formula	space group	system	method	remark	ΔE_sub [eV]
rutile RuO₂	-	Ge_Ru defect, sublattice concentration 1/8	PET-MAD-S 1.6 (machine-learned potential)	-	-1.16
TiMo₄	R3̄m	Ta_Ti defect, sublattice concentration 1/7	MACE-MPA-0 (machine-learned potential)	-	0.11
Ca₆Pd₅	C2/m	Au_Pd defect (site 1 of 3), sublattice concentration 1/15	DFT-r2SCAN	-	-0.36
Ta₃MnSe₈	Imm2	Bi_Se defect (site 4 of 4), sublattice concentration 1/16	DFT-r2SCAN	not the ground state; doubtful: it includes the strain energy of another functional's geometry	0.76
AgAlSnSe₄	Imma	Br_Se defect (next to 1 Ag, 2 Al and 1 Sn), sublattice concentration 1/16	DFT-HSE06	doubtful: it includes the strain energy of another functional's geometry	-0.11
InAl3P4	P-4m2	Sn substituting for Al (site 1 of 2), 1 in 12	DFT-PBEsol	doubtful	1.80
CaV₃Sb₄	Fmmm	Nb_V defect (site 1 of 2), sublattice concentration 1/12	DFT-r2SCAN	-	-0.10
Cd5S3Se2	Cm	Te substituting for S (site 1 of 2), 1 in 9	MACE-MPA-0 (machine-learned potential)	-	0.49
Sr₂TaN₃	C2/c	Se_N defect (site 1 of 4), sublattice concentration 1/12	SCAN	doubtful: it includes the strain energy of another functional's geometry	1.91
La₃IrO₇	Cmcm	Rh_Ir defect, sublattice concentration 1/4	SevenNet-0 (machine-learned potential)	-	0.34
Hf₃Ge₃N₈	C2	Si_Ge defect (site 1 of 2), sublattice concentration 1/6	DFT-HSE06	doubtful: it includes the strain energy of another functional's geometry	-1.86
CsYbS₂	P6₃/mmc	Br_S defect, sublattice concentration 1/16	TM	doubtful: it includes the strain energy of another functional's geometry	1.10
SrAl₄O₇	C2/c	H_O defect (site 1 of 4), sublattice concentration 1/28	SCAN+rVV10	doubtful: it includes the strain energy of another functional's geometry	7.83
Hf₅Si₃	P6₃/mcm	Pb_Si defect, sublattice concentration 1/12	DFT-HSE06	doubtful: it includes the strain energy of another functional's geometry	2.21
Ba₂CdS₃	Pnma	Ca_Ba defect (10-fold site), sublattice concentration 1/16	DFT-PBEsol	-	0.65
Ru₂B₃	P6₃/mmc	Hf_Ru defect, sublattice concentration 1/16	DFT-PBEsol	-	0.98